Simulation summary

We ran r2SCAN+U, of the electrons alone, at long wavelengths on monoclinic Mo2 O11 V2 (C2) and found that its double refraction is 0.565 and its index of refraction (n) is 2.306.
As measured, V2O5 (Pmmn) has a refractive index of 2.42. When V2O5 (P21/c) is calculated with r2SCAN+U, of the electrons alone, at long wavelengths, the double refraction is 0.397 and the index of refraction (n) is 2.274.
Experimentally, KNbO3 (Amm2) has a refractive index of 2.33 (at 633 nm). Experimentally, KNbO3 (orthorhombic, Amm2) has a size of the birefringence of 0.1323 (single crystal, at 1064 nm). We ran r2SCAN, of the electrons alone, at long wavelengths on monoclinic potassium niobium oxide (Cc) and found that its double refraction is 0.030 and its index of refraction (n) is 2.085.
Experimentally, SrAl4O7 (C2/c) has a refractive index of 1.623 (at 589 nm, middle principal value). We ran r2SCAN, of the electrons alone, at long wavelengths on monoclinic strontium dialuminate (C2/c) and found that its double refraction is 0.034 and its index of refraction (n) is 1.630.
When orthorhombic H1 I2 K1 (Immm) is calculated with r2SCANh, of the electrons alone, at long wavelengths, the double refraction is 0.500 and the index of refraction (n) is 1.750.
When HoLuF6 (Fm-3m) is calculated with r2SCAN0, of the electrons alone, at long wavelengths, the double refraction is 0.000 and the index of refraction (n) is 1.352.
When rhombohedral As1 Cd1 In3 Se4 (R3m) is calculated with r2SCAN, of the electrons alone, at long wavelengths, the double refraction is 0.019 and the index of refraction (n) is 2.597.
We ran r2SCAN, of the electrons alone, at long wavelengths on orthorhombic In1 P1 Si2 (Pca2₁) and found that its double refraction is 0.123 and its index of refraction (n) is 3.353.
When monoclinic Cs1 Hg1 Sc1 Se3 (P2₁/m) is calculated with HSEsol, of the electrons alone, at long wavelengths, the double refraction is 0.555 and the index of refraction (n) is 2.434.
We ran r2SCAN, of the electrons alone, at long wavelengths on triclinic Ca1 Cu2 Li2 S8 Si2 Sr1 (P1) and found that its double refraction is 0.038 and its index of refraction (n) is 2.248.
When CaGaO(BO3) (Ccc2) is calculated with r2SCAN, of the electrons alone, at long wavelengths, the double refraction is 0.061 and the index of refraction (n) is 1.646.
When tetragonal Ba2 O5 W1 (P4mm) is calculated with r2SCAN, of the electrons alone, at long wavelengths, the double refraction is 0.090 and the index of refraction (n) is 1.903.
We ran r2SCAN, of the electrons alone, at long wavelengths on Hf2ZrGeO8 (I-42m) and found that its double refraction is 0.072 and its index of refraction (n) is 2.147.
When rhombohedral C3 Li2 N6 Si1 (R3̄c) is calculated with r2SCANh, of the electrons alone, at long wavelengths, the double refraction is 0.532 and the index of refraction (n) is 1.885.
When NaScTi7O16 (Pmm2) is calculated with B3LYP, of the electrons alone, at long wavelengths, the double refraction is 0.688 and the index of refraction (n) is 1.931.
When CrNbO4 (P-421m) is calculated with PBEsol+U, of the electrons alone, at long wavelengths, the double refraction is 0.124 and the index of refraction (n) is 2.610.
When Li2CuTaTe2S2 (Cmm2) is calculated with HSE06, of the electrons alone, at long wavelengths, the double refraction is 0.289 and the index of refraction (n) is 2.050.
We ran r2SCANh, of the electrons alone, at long wavelengths on KTaWO6 (P3) and found that its double refraction is 0.400 and its index of refraction (n) is 1.829.
We ran HSE06, on the structure from r2SCAN+U, of the electrons alone, at long wavelengths on monoclinic Al1 Ba1 F7 Mn1 (C2/c) and found that its double refraction is 0.005 and its index of refraction (n) is 1.493.
When orthorhombic As1 Bi1 O3 (Pnn2) is calculated with r2SCAN, of the electrons alone, at long wavelengths, the double refraction is 0.113 and the index of refraction (n) is 2.173.
In experiments on PbNb2O6 (R3m), the refractive index is 2.485 (changbaiite, at 589 nm, in the basal plane). When rhombohedral lead metaniobate (R3m) is calculated with r2SCANh, of the electrons alone, at long wavelengths, the double refraction is 0.002 and the index of refraction (n) is 2.279.
We ran HSE06, on the structure from r2SCAN+U, of the electrons alone, at long wavelengths on monoclinic Cu5 O10 V2 (P2₁/c) and found that its double refraction is 0.142 and its index of refraction (n) is 2.143.
Experimentally, TeO2 (phase not stated) has a refractive index of 2.35 (visible). Experimentally, TeO2 (tellurite, Pbca) has a size of the birefringence of 0.35 (single crystal, at 671 nm). When gamma-TeO2 (P212121) is calculated with HSE06, of the electrons alone, at long wavelengths, the double refraction is 0.118 and the index of refraction (n) is 2.023.
We ran r2SCAN, of the electrons alone, at long wavelengths on MgSi2O5 (P2/c) and found that its double refraction is 0.020 and its index of refraction (n) is 1.490.